S2Se2SnTi, 2D sheet / r2SCAN meta-GGA / average DOS within approximately ±0.2 eV of the Fermi level 0.187 states/eV per atom
SnGe3 in R3m, +1% biaxial strain in the (11-20) plane / PBE+D3(BJ) / average DOS within approximately ±0.2 eV of the Fermi level 0.072 states/eV per atom / elastic strain energy 1.825 meV atom⁻¹ / average in-plane normal stress (+ tensile, − compressive) 1.099 GPa
As3SbTa5 in Cm, no. 8, +2% (001) biaxial strain, out-of-plane dimension fixed / DFT (PBEsol) / average DOS within approximately ±0.2 eV of the Fermi level 0.372 states/eV per atom / elastic strain energy 14.21 meV atom⁻¹ / average in-plane normal stress (+ tensile, − compressive) 5.745 GPa
Al4Ba in I4/mmm, no. 139 / AM05 / average DOS within approximately ±0.2 eV of the Fermi level 0.266 states/eV per atom
CaMgCuS3 in P-6, +3% uniaxial strain along [0001], other dimensions held / DFT (PBE) / average DOS within approximately ±0.2 eV of the Fermi level 0.485 states/eV per atom / elastic strain energy 6.984 meV atom⁻¹ / longitudinal stress in uniaxial tension (+) or compression (−) 3.649 GPa
MoNiSi in F-43m, no. 216 / DFT (PBEsol) / average DOS within approximately ±0.2 eV of the Fermi level 1.173 states/eV per atom / average Fermi velocity 2.037 10⁵ m/s / spin polarisation near the Fermi level 16.84 % / highest spin magnetic moment among all atomic sites 0.808 Bohr magnetons
CdMnO2 in R-3m, no. 166, +2.25% (0001) biaxial strain, out-of-plane dimension fixed / revPBE (remark: not the ground state; doubtful) / average DOS within approximately ±0.2 eV of the Fermi level 0.141 states/eV per atom / spin polarisation near the Fermi level 85.23 %
CuO2Sn, 2D sheet, ΔL/L0 = +2.4% along the in-plane direction orthogonal to a shortest lattice vector, other dimensions clamped / revPBE+D3(BJ)+U (remark: doubtful) / average DOS within approximately ±0.2 eV of the Fermi level 0.378 states/eV per atom
C2MoSiW2 in Amm2, no. 38 / vdW-DF-cx / average DOS within approximately ±0.2 eV of the Fermi level 0.428 states/eV per atom
IrNi2PdSi4 in Pm, no. 6 / DFT (PBEsol) / average DOS within approximately ±0.2 eV of the Fermi level 0.243 states/eV per atom
CoGePtSi in Pmn21, no. 31 / r2SCAN meta-GGA / average DOS within approximately ±0.2 eV of the Fermi level 0.218 states/eV per atom
Mo3Te in Fm-3m / DFT (PBEsol) / average DOS within approximately ±0.2 eV of the Fermi level 1.334 states/eV per atom
Ge2Hf3Si2Zr in Pm, no. 6 / DFT (PBE) / average DOS within approximately ±0.2 eV of the Fermi level 0.261 states/eV per atom
orthorhombic B2Os / DFT-LDA / average DOS within approximately ±0.2 eV of the Fermi level 0.204 states/eV per atom
GePd2 in P63/mmc, no. 194, under 2.5 GPa / WC / average DOS within approximately ±0.2 eV of the Fermi level 0.502 states/eV per atom
CHfMoN in P3m1, no. 156 / DFT (PBEsol) / average DOS within approximately ±0.2 eV of the Fermi level 0.776 states/eV per atom / average Fermi velocity 2.967 10⁵ m/s
MoS2Se2V in P-6m2, no. 187 / PBE+D3(BJ) / average DOS within approximately ±0.2 eV of the Fermi level 0.240 states/eV per atom / spin polarisation near the Fermi level -6.80 % / highest spin magnetic moment among all atomic sites 0.791 Bohr magnetons
Ag2CoAl in P4/mmm, at 6 GPa / WC (remark: doubtful) / average DOS within approximately ±0.2 eV of the Fermi level 0.553 states/eV per atom
ClOV in Pmmn, no. 59 / DFT-LDA / average DOS within approximately ±0.2 eV of the Fermi level 0.979 states/eV per atom / spin polarisation near the Fermi level 100 % / highest spin magnetic moment among all atomic sites 1.800 Bohr magnetons [measured: ordered moment = 1.48 μB (orthorhombic, for V, 4 K)]
SeSnTe, 2D sheet / DFT (PBE) / average DOS within approximately ±0.2 eV of the Fermi level 0.630 states/eV per atom
ordered Al0.5Ga0.5As in P4/mmm, no. 123 / DFT (PBE) / average DOS within approximately ±0.2 eV of the Fermi level 0.497 states/eV per atom / average Fermi velocity 6.943 10⁵ m/s
CN3Zr4 in Cmmm, no. 65 / r2SCAN meta-GGA / average DOS within approximately ±0.2 eV of the Fermi level 0.277 states/eV per atom
Ag2AuI3 in P-3m1, no. 164 / DFT (PBE) (remark: doubtful) / average DOS within approximately ±0.2 eV of the Fermi level 0.202 states/eV per atom
ReSSe3W in P3m1, no. 156 / PBE+D3(BJ) / average DOS within approximately ±0.2 eV of the Fermi level 0.578 states/eV per atom / spin polarisation near the Fermi level 9.70 % / highest spin magnetic moment among all atomic sites 0.219 Bohr magnetons